{"formula": "CHNH* → CH* + NH* on Mo(321)", "xc": "rev-vdW-DF2", "C-N distance in the transition state (breaking bond) [Å]": 1.85, "magnitude of the transition state's imaginary frequency (rigid slab) [cm-1]": 439, "net Bader charge on the adsorbate in the transition state [e]": -1.43, "zero-point correction to the forward barrier [eV]": -0.08}
{"formula": "CHNH* → CH* + NH* on W(110)", "xc": "rev-vdW-DF2", "C-N distance in the transition state (breaking bond) [Å]": 1.91, "magnitude of the transition state's imaginary frequency (rigid slab) [cm-1]": 435, "net Bader charge on the adsorbate in the transition state [e]": -1.41, "zero-point correction to the forward barrier [eV]": -0.07}
{"formula": "bond scission of adsorbed CH₃C(O)N that gives CH₃CO* and N* on cobalt (0001)", "xc": "rev-vdW-DF2", "C-N distance in the transition state (breaking bond) [Å]": 1.90, "magnitude of the transition state's imaginary frequency (rigid slab) [cm-1]": 373, "net Bader charge on the adsorbate in the transition state [e]": -1.06, "zero-point correction to the forward barrier [eV]": -0.06}
{"formula": "the reaction Ta((CH3)3CN)* → TaN* + CH3C(CH3)CH3* on N-terminated ε-TaN(10-11)", "xc": "rev-vdW-DF2", "remark": "a lower path, on which other bonds change too, may exist; the barrier may be too low, as DFT didn't follow the whole path", "C-N distance in the transition state (breaking bond) [Å]": 2.01, "magnitude of the transition state's imaginary frequency (rigid slab) [cm-1]": 347, "net Bader charge on the adsorbate in the transition state [e]": 0.47, "zero-point correction to the forward barrier [eV]": -0.07}
{"formula": "CCN* → C2* + N* step on ruthenium/silicon-terminated CsCl-type RuSi(110)", "xc": "rev-vdW-DF2", "remark": "a much lower path may exist", "C-N distance in the transition state (breaking bond) [Å]": 1.83, "magnitude of the transition state's imaginary frequency (rigid slab) [cm-1]": 529, "net Bader charge on the adsorbate in the transition state [e]": -2.78, "zero-point correction to the forward barrier [eV]": -0.07}
{"formula": "CNH* → NH* + C* on Al-terminated Al₃Ta(110)", "xc": "rev-vdW-DF2", "C-N distance in the transition state (breaking bond) [Å]": 2.08, "magnitude of the transition state's imaginary frequency (rigid slab) [cm-1]": 412, "net Bader charge on the adsorbate in the transition state [e]": -3.16, "zero-point correction to the forward barrier [eV]": -0.05}
{"formula": "CH₂N(ads) → CH₂(ads) + N(ads) on Ni-terminated δ-Ni₂Si(100) (axes b < a < c)", "xc": "rev-vdW-DF2", "C-N distance in the transition state (breaking bond) [Å]": 1.99, "magnitude of the transition state's imaginary frequency (rigid slab) [cm-1]": 374, "net Bader charge on the adsorbate in the transition state [e]": -1.76, "zero-point correction to the forward barrier [eV]": -0.06}
{"formula": "surface reaction CNH(ads) → NH(ads) + C(ads) on Si-terminated MnP-type RhSi(011) (indexed with b < a < c)", "xc": "rev-vdW-DF2", "remark": "the barrier may be too low, as DFT didn't follow the whole path", "C-N distance in the transition state (breaking bond) [Å]": 2.34, "magnitude of the transition state's imaginary frequency (rigid slab) [cm-1]": 194, "net Bader charge on the adsorbate in the transition state [e]": -1.25, "zero-point correction to the forward barrier [eV]": -0.09}
{"formula": "CH₃CH(CH₃)NC(CH₂)NCH(CH₃)CH₃* dissociation to CH₃CH(CH₃)NCCH₂* + CH₃CH(CH₃)N* on NiSi₂(111)-Si", "xc": "rev-vdW-DF2", "C-N distance in the transition state (breaking bond) [Å]": 2.29, "magnitude of the transition state's imaginary frequency (rigid slab) [cm-1]": 110, "net Bader charge on the adsorbate in the transition state [e]": -2.24, "zero-point correction to the forward barrier [eV]": -0.06}
{"formula": "CHNH₂* → NH₂* + CH* on the Al-terminated γ-TiAl (110) surface", "xc": "rev-vdW-DF2", "C-N distance in the transition state (breaking bond) [Å]": 2.02, "magnitude of the transition state's imaginary frequency (rigid slab) [cm-1]": 382, "net Bader charge on the adsorbate in the transition state [e]": -2.00, "zero-point correction to the forward barrier [eV]": -0.09}
{"formula": "CCN(a) → C2(a) + N(a) on the Si-terminated (111) face of CoSi₂", "xc": "rev-vdW-DF2", "remark": "the surface itself rearranges", "C-N distance in the transition state (breaking bond) [Å]": 1.99, "magnitude of the transition state's imaginary frequency (rigid slab) [cm-1]": 341, "net Bader charge on the adsorbate in the transition state [e]": -3.53, "zero-point correction to the forward barrier [eV]": -0.06}
{"formula": "CH₂NH₂* → CH₂* + NH₂* on Ir(111)", "xc": "rev-vdW-DF2", "C-N distance in the transition state (breaking bond) [Å]": 2.01, "magnitude of the transition state's imaginary frequency (rigid slab) [cm-1]": 442, "net Bader charge on the adsorbate in the transition state [e]": -0.15, "zero-point correction to the forward barrier [eV]": -0.16}
{"formula": "the reaction CHNH* → CH* + NH* on Al/Ir-terminated IrAl(110)", "xc": "rev-vdW-DF2", "C-N distance in the transition state (breaking bond) [Å]": 1.92, "magnitude of the transition state's imaginary frequency (rigid slab) [cm-1]": 516, "net Bader charge on the adsorbate in the transition state [e]": -1.29, "zero-point correction to the forward barrier [eV]": -0.09}
{"formula": "reaction CH2NH* → CH2* + NH* on Si/Ti-terminated C54-TiSi2(131) (axes a < b < c)", "xc": "rev-vdW-DF2", "C-N distance in the transition state (breaking bond) [Å]": 2.11, "magnitude of the transition state's imaginary frequency (rigid slab) [cm-1]": 312, "net Bader charge on the adsorbate in the transition state [e]": -1.47, "zero-point correction to the forward barrier [eV]": -0.15}
{"formula": "splitting of adsorbed CN into C and N adatoms on Al/Ni-terminated NiAl(110)", "xc": "rev-vdW-DF2", "C-N distance in the transition state (breaking bond) [Å]": 2.01, "magnitude of the transition state's imaginary frequency (rigid slab) [cm-1]": 286, "net Bader charge on the adsorbate in the transition state [e]": -2.87, "zero-point correction to the forward barrier [eV]": -0.05}
{"formula": "reaction CN* → C* + N* on N/Ti-terminated TiN(100)", "xc": "rev-vdW-DF2", "remark": "a much lower path may exist", "C-N distance in the transition state (breaking bond) [Å]": 2.25, "magnitude of the transition state's imaginary frequency (rigid slab) [cm-1]": 381, "net Bader charge on the adsorbate in the transition state [e]": -0.88, "zero-point correction to the forward barrier [eV]": -0.04}
{"formula": "splitting of CH₂NH₂* into CH₂* + NH₂* on the mixed aluminum/cobalt-terminated CoAl(110) surface", "xc": "rev-vdW-DF2", "C-N distance in the transition state (breaking bond) [Å]": 2.19, "magnitude of the transition state's imaginary frequency (rigid slab) [cm-1]": 291, "net Bader charge on the adsorbate in the transition state [e]": -1.01, "zero-point correction to the forward barrier [eV]": -0.14}
{"formula": "CN_ad → Cad + N_ad on the (211) surface of Rh", "xc": "rev-vdW-DF2", "C-N distance in the transition state (breaking bond) [Å]": 2.11, "magnitude of the transition state's imaginary frequency (rigid slab) [cm-1]": 354, "net Bader charge on the adsorbate in the transition state [e]": -0.89, "zero-point correction to the forward barrier [eV]": -0.04}
{"formula": "CH₃NH₂* → CH₃* + NH₂* on Ni(111)", "xc": "rev-vdW-DF2", "C-N distance in the transition state (breaking bond) [Å]": 1.92, "magnitude of the transition state's imaginary frequency (rigid slab) [cm-1]": 548, "net Bader charge on the adsorbate in the transition state [e]": -0.07, "zero-point correction to the forward barrier [eV]": -0.14}